Computed values

We ran SCAN on tetragonal MgAg2SiO4 in I-4 (at 8 GPa) and found that its electron effective mass is 0.39 m_e. We ran r2SCAN meta-GGA on tetragonal Ag5F4I in I4/m and found that its electron effective mass is 0.31 m_e. We ran MVS on monoclinic PbTl2HgBr4 in C2/m (-1.5% biaxial strain in the (100) plane) and found that its electron effective mass is 0.34 m_e. When tetragonal Sr2HFBr2 in P-4m2 (on the lattice of Ba2HFBr2) is calculated with MVS, the electron effective mass is 0.57 m_e. We ran OFR2 on BePb3S2Se2 in R3m and found that its electron effective mass is 0.79 m_e. When rhombohedral Bi2AuK5 in R-3m is calculated with DFT (PBEsol), the electron effective mass is 0.14 m_e. When cubic Cs3AsS4 in I-43m is calculated with DFT (PBEsol) (remark: doubtful), the electron effective mass is 0.62 m_e. When orthorhombic Ca2Sr2SiGe in Imma (+3% biaxial strain in the (001) plane) is calculated with GLLB-SC, the electron effective mass is 0.36 m_e. When rhombohedral SnBaK2I6 in R3 (at 1 GPa) is calculated with DFT (PBEsol), the electron effective mass is 0.95 m_e. We ran DFT (PBEsol) on rhombohedral AlInZn3S6 in R3 and found that its electron effective mass is 0.22 m_e. We ran DFT-LDA on C18H15IF3NO in P1 (remark: doubtful) and found that its electron effective mass is 2.40 m_e. We ran r2SCAN meta-GGA on tetragonal MgCs2GeS4 in I-42m (remark: doubtful) and found that its electron effective mass is 0.47 m_e. When triclinic C6H8O4 in P1 (+2.4% biaxial strain in the (010) plane) is calculated with SCAN+rVV10 (remark: doubtful), the electron effective mass is 2.91 m_e. When trigonal Pt2SnS3Se3 in P3m1 (-2.4% biaxial strain in the (0001) plane, other dimensions held) is calculated with r2SCAN+D3(BJ)-ATM, the electron effective mass is 0.51 m_e. We ran DFT (PBEsol) on In4SiS4 in Cc (-1% uniaxial strain along [010]) (remark: doubtful) and found that its electron effective mass is 0.29 m_e. We ran DFT (PBEsol) on orthorhombic NbLu2YO7 in Cmcm (remark: doubtful) and found that its electron effective mass is 2.27 m_e. When rhombohedral Zn2Pb2SSe3 in R3m is calculated with DFT (PBEsol), the electron effective mass is 0.59 m_e. We ran GFN1-xTB (tight binding) on monoclinic Si3C4 in C2/m (+3% shear strain between [100] and [010]) and found that its electron effective mass is 0.64 m_e. When monoclinic Sb2WO6 in C2/m is calculated with r2SCAN meta-GGA, the electron effective mass is 0.97 m_e. When Ga3SbSe2Te4 in Pm is calculated with rSCAN, the electron effective mass is 0.39 m_e. When BaSiO3 in P212121 (at 1.5 GPa) is calculated with r2SCAN meta-GGA, the electron effective mass is 0.43 m_e. We ran BEEF-vdW on orthorhombic Mg3Cd2S3Se2 in Imm2 (+1.6% biaxial strain in the (010) plane) and found that its electron effective mass is 0.20 m_e. We ran rMS-RPBEl on trigonal ordered Mg0.5Cd0.5S in P3m1 and found that its electron effective mass is 0.22 m_e. When trigonal Hf2CN4 in P-3m1 (+3% biaxial strain in the (0001) plane) is calculated with HSE06 hybrid DFT, the electron effective mass is 0.90 m_e.